Ag substituting for one Si atom at a depth of 0.4 Å in Si-terminated TaSi2(10-12) by r2SCAN+rVV10 on rescaled rev-vdW-DF2 geometries (remark: the same calculation in rev-vdW-DF2 missed its lab check on pure metals) -> substitution energy E_sub (Ag on the Si site, elemental solid reference states) 1.30 eV, segregation energy E_seg with respect to the same type of site at a depth of 4.2 Å (negative if this site is favoured) -1.22 eV
diamond cubic Si, F–Pt complex (F_{i}–Pt_{Si}), charge 0, C1 but nearly Cs symmetry, local vibrational mode: the only one, mainly a stretch of Si-F by PBEsol at r2SCAN's lattice -> ω_harm (64-site cell, 1 k-point) 557 cm-1
gas-phase ion-pair formation e⁻ + SiF3(StBu) → SiF2(StBu)⁺ + F⁻ + e⁻ by B2GP-PLYP-D3(BJ)//ωB97X-D3(BJ) (remark: not checked against measurements) -> minimum energy thermochemically required for the reaction at 0 K 10.55 eV
pristine RuAl(110), C atom (bonded to F and 2 C, and to Ru of the surface; one of 2 alike) of intact adsorbed hexafluorobutadiene, areal coverage of 1.00 per square nanometer by r2SCAN on r2SCAN+rVV10 geometries (remark: at best metastable, as a reacted form is lower) -> ground-state q_Bader(C) 0.51 e, Bader atomic charge q(C) in the core-hole final state, hole charge counted -0.52 e, number of electrons gained by the adsorbate on core-hole formation from Bader analysis, which overestimates the charge transfer 0.91